Calculated properties

Calculations on Cu4I3Cl in P-43m with SevenNet-0 (machine-learned potential) yield an energy of formation of -0.30 eV per atom.